Hf(OMe)4 adsorbed on Si0.5Ge0.5(100)-(2×1), with one H on each dimer atom, coverage 0.82 per nm², intact | r²SCAN+rVV10 (remark: one random arrangement of the alloy; at best metastable, as a reacted form is lower in r2SCAN+rVV10) | shortest nonbonded distance from adsorbate Hf to surface H: 2.87 Å | largest change in Hf-O bond length on adsorption: 0.042 Å | largest change in C-O bond length on adsorption: 0.019 Å